rock-salt CrN [Fm-3m], In substituting for Cr, 1 in 16
functional: HSE06 hybrid DFT
remark: not the ground state
density of electronic states g(E) within roughly 0.4 eV on either side of the Fermi level: 0.013 states/eV per atom
largest on-site spin moment: 2.690 μB

trigonal Ge2Ir3Sc3Si [P31m]
functional: HSE03+SOC
density of electronic states g(E) within roughly 0.4 eV on either side of the Fermi level: 0.257 states/eV per atom

cubic AlCuIn4O8 [F-43m], neutral copper-on-indium antisite defect, 28-atom supercell
functional: r2SCAN meta-GGA
density of electronic states g(E) within roughly 0.4 eV on either side of the Fermi level: 0.189 states/eV per atom
spin polarization near EF: -87.59 %
net spin magnetic moment per cell: 2.014 μB
largest on-site spin moment: 0.534 μB

trigonal CuPV6 [P3]
functional: r2SCAN+rVV10
density of electronic states g(E) within roughly 0.4 eV on either side of the Fermi level: 1.053 states/eV per atom

monoclinic Ag9Au2Pt16 [C2/m], two widely spaced dopants
functional: DFT (PBEsol)
density of electronic states g(E) within roughly 0.4 eV on either side of the Fermi level: 0.931 states/eV per atom
energy change ΔE on forming the pair from isolated defects: -0.016 eV

rhombohedral CuS3SeSn2 [R-3m], neutral tin-on-sulfur antisite defect, 28-atom supercell
functional: r2SCAN meta-GGA
density of electronic states g(E) within roughly 0.4 eV on either side of the Fermi level: 0.260 states/eV per atom

Ba3Au3Ag2 [P21/m], Pd substituting for Ag, 1 in 8
functional: rev-vdW-DF2
density of electronic states g(E) within roughly 0.4 eV on either side of the Fermi level: 0.427 states/eV per atom

RhSb3Se6S2 [C2/m]
functional: r2SCAN+D3(BJ)
density of electronic states g(E) within roughly 0.4 eV on either side of the Fermi level: 0.376 states/eV per atom
ΔE_mix vs. R-3m RhSb3S8 and R-3m RhSb3Se8: 3.102 meV per atom

tetragonal Ni5PtSe8 [I-4m2]
functional: DFT-LDA
density of electronic states g(E) within roughly 0.4 eV on either side of the Fermi level: 0.608 states/eV per atom

A15 SnTa3, cadmium substitutional on tantalum, 1 of 24 replaced
functional: v2-sregTM
density of electronic states g(E) within roughly 0.4 eV on either side of the Fermi level: 0.792 states/eV per atom

MgZr4InC2 [P-6m2], Sn substituting for In, 1 in 4
functional: OFR2
density of electronic states g(E) within roughly 0.4 eV on either side of the Fermi level: 0.534 states/eV per atom

orthorhombic MoTa4W3 [Pmmm], niobium substitutional on tantalum (next to 4 Mo and 4 W), 1 of 16 replaced
functional: r2SCAN meta-GGA
density of electronic states g(E) within roughly 0.4 eV on either side of the Fermi level: 0.764 states/eV per atom

tetragonal GePd5SiY2 [P4mm]
functional: HSE06 hybrid DFT
density of electronic states g(E) within roughly 0.4 eV on either side of the Fermi level: 0.273 states/eV per atom

orthorhombic O3SrTc [Imma], neutral oxygen vacancy (5-fold site), 30-atom supercell
functional: HSE06 hybrid DFT
density of electronic states g(E) within roughly 0.4 eV on either side of the Fermi level: 0.339 states/eV per atom

H-phase AlCTi2, niobium substitutional on titanium, 1 of 16 replaced
functional: r2SCAN+SOC
density of electronic states g(E) within roughly 0.4 eV on either side of the Fermi level: 0.369 states/eV per atom

Ba3SrMg8 [P3m1], Ca substituting for Ba (next to 3 Ba, 12 Mg and 1 Sr), 1 in 9
functional: HSE06 hybrid DFT
density of electronic states g(E) within roughly 0.4 eV on either side of the Fermi level: 0.664 states/eV per atom

rhombohedral CN3Ti3V [R3m], oxygen substitutional on nitrogen (site 2 of 3), 1 of 12 replaced
functional: r2SCAN meta-GGA
density of electronic states g(E) within roughly 0.4 eV on either side of the Fermi level: 0.390 states/eV per atom

Mg3Y3Ir2Zn [P31m]
functional: r2SCAN+SOC
density of electronic states g(E) within roughly 0.4 eV on either side of the Fermi level: 0.608 states/eV per atom

orthorhombic Ir5La2Ni5 [Pmmm]
functional: vdW-DF-C09
density of electronic states g(E) within roughly 0.4 eV on either side of the Fermi level: 0.963 states/eV per atom

BaCuAs [P63/mmc]
functional: r2SCAN+SOC
density of electronic states g(E) within roughly 0.4 eV on either side of the Fermi level: 0.122 states/eV per atom

cubic Mo5Ta3 [Im-3m]
functional: HISS
density of electronic states g(E) within roughly 0.4 eV on either side of the Fermi level: 0.464 states/eV per atom

orthorhombic Ag2Se4Te [Pbam], niobium substitutional on tellurium, 1 of 4 replaced
functional: r2SCAN+rVV10
density of electronic states g(E) within roughly 0.4 eV on either side of the Fermi level: 0.458 states/eV per atom

cubic AgZn2Zr [Fm-3m], aluminum substitutional on zinc, 1 of 16 replaced
functional: r2SCAN meta-GGA
density of electronic states g(E) within roughly 0.4 eV on either side of the Fermi level: 0.409 states/eV per atom

trigonal C3GeSi3Sn [P3m1], phosphorus substitutional on silicon (site 2 of 6), x_P = 5.56%
functional: r2SCAN meta-GGA
density of electronic states g(E) within roughly 0.4 eV on either side of the Fermi level: 0.121 states/eV per atom